Calculated properties

[r²SCAN] KH8N3 (C2221), O substituting for N (3-fold site), 1 in 18: cell length a = 7.024 Å, cell length b = 10.11 Å, lattice parameter c = 6.611 Å, average distance from the dopant site to its 3 nearest neighbors = 1.389 Å, change in cell volume per atom = 5.649 %
[r²SCAN+D3(BJ)] AlGa7Te4Se4 (P3m1): cell length a = 3.920 Å, lattice parameter c = 33.10 Å
[r²SCAN] Ga6ScLa (P4/mmm): cell length a = 4.284 Å, lattice parameter c = 8.497 Å
[r²SCAN] BiNbTi6 (Amm2): cell length a = 4.537 Å, cell length b = 6.730 Å, lattice parameter c = 9.474 Å
[r²SCAN] Sc4Pd2NiZn (R-3m): cell length a = 4.629 Å, lattice parameter c = 22.63 Å
[r²SCAN] BaIr8P4 (P-1), As substituting for P, 1 in 8: cell length a = 3.967 Å, cell length b = 7.663 Å, lattice parameter c = 7.612 Å, average distance from the dopant site to its 5 nearest neighbors = 2.431 Å, change in cell volume per atom = 0.999 %
[r²SCAN] Y5Ag (P4/mmm): cell length a = 3.580 Å, lattice parameter c = 14.19 Å
[r²SCAN] Al32P20SiAs11 (Cm): cell length a = 13.60 Å, cell length b = 15.62 Å, lattice parameter c = 12.91 Å
[r²SCAN+D3(BJ)] Pt2TiS2Se4 (P-3m1), Cl_Se (site 1 of 2), 1 in 16: cell length a = 3.618 Å, lattice parameter c = 16.54 Å, average distance from the dopant site to its 3 nearest neighbors = 2.538 Å, change in cell volume per atom = -0.206 %
[r²SCAN] ZnHg2Cd3Se6 (Pm), Sb_Se (site 5 of 6), 1 in 12: cell length a = 7.433 Å, cell length b = 4.274 Å, lattice parameter c = 10.70 Å, average distance from the dopant site to its 4 nearest neighbors = 2.736 Å, change in cell volume per atom = 1.306 %
[r²SCAN] Cd2B2O5 (P-1), Zn_Cd (site 2 of 2), 1 in 8: cell length a = 3.412 Å, cell length b = 6.355 Å, lattice parameter c = 9.871 Å, average distance from the dopant site to its 6 nearest neighbors = 2.193 Å, change in cell volume per atom = -2.205 %
[r²SCAN] CrMn2Co (Fm-3m), Fe substituting for Co, 1 in 8 (remark: doubtful): cell length a = 5.870 Å, average distance from the dopant site to its 8 nearest neighbors = 2.533 Å, change in cell volume per atom = -0.506 %